Formula; Space group; Theory; Remark; Result; experiment
gamma-selenium dioxide; -; r2SCAN+rVV10; -; "highest phonon frequency 958 cm-1; highest longitudinal phonon frequency at gamma 958 cm-1; mean phonon frequency 362 cm-1; Debye temperature of the mean phonon frequency 695 K; widest phonon gap 136 cm-1; zero point energy 67.4 meV/atom"; -
Sr6Ru3O14; P3; r²SCAN; may be too low, without LO-TO splitting; highest phonon frequency 805 cm-1; -
BaPdSe2; Cmcm; r2SCAN+rVV10; may be too low, without LO-TO splitting; highest phonon frequency 264 cm-1; -
L12 Mn3Rh; Pm-3m; r²SCAN; -; "highest phonon frequency 285 cm-1; mean phonon frequency 179 cm-1; Debye temperature of the mean phonon frequency 344 K; widest phonon gap 0 cm-1; zero point energy 33.3 meV/atom; isochoric specific heat at 298 K 0.349 J/(g K)"; -
Cs2MnRhH6; P-3m1; r²SCAN; "has imaginary modes; may be too low, without LO-TO splitting"; highest phonon frequency 1459 cm-1; -
HfRh3; Pm-3m; r²SCAN; -; "highest phonon frequency 243 cm-1; mean phonon frequency 153 cm-1; Debye temperature of the mean phonon frequency 293 K; widest phonon gap 0 cm-1; zero point energy 28.4 meV/atom; isochoric specific heat at 298 K 0.195 J/(g K)"; Debye temperature = 400 K (calorimetric, annealed 3 h at 1700 C)
In2CrF4; P2/m; r2SCAN+U+rVV10; "has imaginary modes; may be too low, without LO-TO splitting"; highest phonon frequency 433 cm-1; -
SnNbMoO6; P4_2nm; r2SCAN+U; -; "highest phonon frequency 786 cm-1; mean phonon frequency 374 cm-1; Debye temperature of the mean phonon frequency 717 K; widest phonon gap 21 cm-1; zero point energy 69.5 meV/atom; isochoric specific heat at 298 K 0.418 J/(g K)"; -